AlLi2BSe4 (I-4)
functional: PET-MAD-S 1.6 (machine-learned potential)
bulk modulus: 46 GPa

TiAg2Cs2Te4 (C222)
functional: r²SCAN
lowest optical phonon at the zone centre (negative if imaginary): 31.20 cm⁻¹
mean electronic relative permittivity: 5.792
long-wavelength refractive index (mean over directions): 2.407

NaCaLaBr6 (P3), -0.75% biaxial strain in the (11-20) plane
functional: r²SCAN
lowest optical phonon at the zone centre (negative if imaginary): 49.21 cm⁻¹
mean electronic relative permittivity: 3.831
long-wavelength refractive index (mean over directions): 1.957

NiAuIn (Imma), +3% uniaxial strain along [010]
functional: HSE
lowest optical phonon at the zone centre (negative if imaginary): 28.75 cm⁻¹

Pb4SSeTe2 (Pm)
functional: rVV10
formation energy: -0.5 eV per atom

Sn2Ge2S3Te (Pm)
functional: r²SCAN
remark: doubtful: it includes the strain energy of another functional's geometry
formation energy: -0.3 eV per atom

RuGa2 (Fddd)
functional: PBEsol+DMFT
largest lasting moment of a d shell in the paramagnet: 0.000 μB
largest instantaneous moment of a d shell: 1.461 μB

Cd2SeTe (P3m1)
functional: HSE
volume: 32 Å³ per atom